Q: What does DD-PBE0 give for interstitial H in amorphous In-Mg oxide (In:Mg = 5:1) (145-atom sample no. 5) (remark: a learned potential made the glass; the activation energy is too high, to judge by measurements on In-Ga-Zn oxides)?
A: The long-range migration enthalpy E_m from the ground-state site, q = +1 is 0.99 eV.

Task: estimate the DFT-HSE06 result for interstitial H in amorphous In-Al-Zn oxide (In:Al:Zn = 3:1:2) (154-atom sample no. 1) (remark: a learned potential made the glass; the activation energy is too high, to judge by measurements on In-Ga-Zn oxides).
Answer: long-range migration enthalpy E_m from the ground-state site, q = +1 1.33 eV

Task: estimate the DFT-HSE06 result for interstitial H in amorphous In2O3 (in cells of 150 atoms) (150-atom supercell, sample 1) (remark: a learned potential made the glass; the activation energy is too high, to judge by measurements on In-Ga-Zn oxides).
Answer: long-range migration enthalpy E_m from the ground-state site, q = +1 1.29 eV